Simulation summary

VCu (space group P4/mmm), on the lattice of VRh by DFT-LDA → electronic DOS in a window of about ±0.2 eV centered on the Fermi energy 1.429 states/eV per atom, average electron speed at the Fermi level 2.842 10⁵ m/s
Mg2ZrNi4Ge (space group P4/mmm, tetragonal) by HSE → electronic DOS in a window of about ±0.2 eV centered on the Fermi energy 0.335 states/eV per atom
Pd2Cu3In3 (space group P-62m, hexagonal) by GGA-PBEsol → electronic DOS in a window of about ±0.2 eV centered on the Fermi energy 0.212 states/eV per atom
Pt7Pd (space group Fm-3m, cubic), +2.25% (001) biaxial strain by r²SCAN → electronic DOS in a window of about ±0.2 eV centered on the Fermi energy 1.835 states/eV per atom, strain energy 9.064 meV per atom
Nb2Ge (space group I4/mmm, tetragonal) by TPSS → electronic DOS in a window of about ±0.2 eV centered on the Fermi energy 0.572 states/eV per atom, average electron speed at the Fermi level 4.500 10⁵ m/s
MgZrPdAg (space group F-43m, cubic) by vdW-DF-cx → electronic DOS in a window of about ±0.2 eV centered on the Fermi energy 0.798 states/eV per atom, average electron speed at the Fermi level 3.935 10⁵ m/s
TaTi6 (space group I4/mmm, tetragonal) by HISS → electronic DOS in a window of about ±0.2 eV centered on the Fermi energy 1.122 states/eV per atom
Sr2InBi5 (space group I4/mmm, tetragonal), starting from orthorhombic Fmmm by HSE03 → electronic DOS in a window of about ±0.2 eV centered on the Fermi energy 0.525 states/eV per atom, energy per atom referenced to the I4/mmm structure 0.00 meV per atom
Ca2Pd2Zn (space group Immm), +5.4% shear strain between [010] and [100] by r²SCAN → electronic DOS in a window of about ±0.2 eV centered on the Fermi energy 0.395 states/eV per atom, strain energy 7.009 meV per atom, σ_shear 2.058 GPa
PtRhNiAl3 (space group P4mm, tetragonal), uniaxial strain ε = -2.4% along [110] by r2SCAN+rVV10 → electronic DOS in a window of about ±0.2 eV centered on the Fermi energy 0.308 states/eV per atom, strain energy 3.852 meV per atom, σ_uniaxial (tensile > 0) -4.065 GPa
InSnBi (space group Cm, monoclinic) by LDA (VWN) → electronic DOS in a window of about ±0.2 eV centered on the Fermi energy 0.507 states/eV per atom, average electron speed at the Fermi level 8.191 10⁵ m/s
Au2Pd4Sn3 (space group P-1, triclinic), cell parameters taken from Au2Ag4Sn3 by r²SCAN → electronic DOS in a window of about ±0.2 eV centered on the Fermi energy 0.414 states/eV per atom